| Formula | Space group | Case | Method | Remark | Result | experiment |
|---|---|---|---|---|---|---|
| orthorhombic Zn5RhY6 (010) surface | Cmmm | 7.4 Å film | r2SCAN meta-GGA | - | density of electronic states g(E) within roughly 0.2 eV on either side of the Fermi level 0.813 states/eV per atom | - |
| cubic FeCo (110) surface | Pm-3m | 9.9 Å film | DFT (PBEsol) | - | density of electronic states g(E) within roughly 0.2 eV on either side of the Fermi level 0.674 states/eV per atom; spin polarisation near the Fermi level -56.82 %; maximum site-projected spin moment 2.834 μB | - |
| tetragonal Ti2HfSi2 (101) surface | P4/mbm | 7.5 Å film | DFT (PBEsol) | - | density of electronic states g(E) within roughly 0.2 eV on either side of the Fermi level 0.933 states/eV per atom | - |
| hexagonal Sn2Al3RuY3 (10-10) surface | P-62m | 6.2 Å film | DFT (PBEsol) | - | density of electronic states g(E) within roughly 0.2 eV on either side of the Fermi level 0.903 states/eV per atom | - |
| tetragonal Pd2Pt2Ca2P3 (100) surface | I-4m2 | 8.2 Å film | optB88-vdW | - | density of electronic states g(E) within roughly 0.2 eV on either side of the Fermi level 0.498 states/eV per atom | - |
| tetragonal Ga3Mn2 (100) surface | P4/m | 9.0 Å film | DFT (PBEsol) | - | density of electronic states g(E) within roughly 0.2 eV on either side of the Fermi level 0.565 states/eV per atom; spin polarisation near the Fermi level -8.38 %; maximum site-projected spin moment 2.980 μB | - |
| hexagonal Hf4SbAs2P (11-20) surface | P-6m2 | 3.8 Å film | r2SCAN meta-GGA | - | density of electronic states g(E) within roughly 0.2 eV on either side of the Fermi level 0.478 states/eV per atom | - |
| rhombohedral ScHCl | R-3m | 2D sheet, 3 layers | vdW-DF-C09 | - | density of electronic states g(E) within roughly 0.2 eV on either side of the Fermi level 0.208 states/eV per atom | - |
| CaNiIn2 | Cmcm | (001) surface, 11.3 Å film | HSEsol | - | density of electronic states g(E) within roughly 0.2 eV on either side of the Fermi level 0.528 states/eV per atom | - |
| monoclinic GaEu | C2/m | - | DFT (PBEsol) | - | density of electronic states g(E) within roughly 0.2 eV on either side of the Fermi level 1.280 states/eV per atom; spin polarisation near the Fermi level 59.60 %; G_VRH 20.87 GPa; Young's modulus (Voigt–Reuss–Hill average) 53.88 GPa; maximum site-projected spin moment 6.819 μB; Poisson's ratio (Voigt–Reuss–Hill average) 0.290 | - |
| orthorhombic SnNiCuAg (010) surface | Ama2 | 8.9 Å film | SG4 | doubtful | density of electronic states g(E) within roughly 0.2 eV on either side of the Fermi level 0.523 states/eV per atom | - |
| InGa4PSb4 | R3m | - | r2SCAN meta-GGA | - | density of electronic states g(E) within roughly 0.2 eV on either side of the Fermi level 0.045 states/eV per atom | - |
| tetragonal UBi2 (uranium dibismuthide) | P4/nmm | - | EV93 | not the ground state | density of electronic states g(E) within roughly 0.2 eV on either side of the Fermi level 1.996 states/eV per atom; spin polarisation near the Fermi level 77.87 %; maximum site-projected spin moment 2.209 μB | ordered moment 2.1 μB (for U, 80 K) |
| monoclinic Hf4S (001) surface | P2/c | 11.4 Å film | DFT (PBEsol) | - | density of electronic states g(E) within roughly 0.2 eV on either side of the Fermi level 1.021 states/eV per atom | - |
| RuPtP | - | (110) film, about 8 Å thick, with Ir for the outermost Pt | HSE06 hybrid DFT | - | density of electronic states g(E) within roughly 0.2 eV on either side of the Fermi level 0.395 states/eV per atom | - |
| hexagonal CuAuV4C2 (11-20) surface | P-6m2 | 5.8 Å film | DFT (PBEsol) | - | density of electronic states g(E) within roughly 0.2 eV on either side of the Fermi level 0.990 states/eV per atom | - |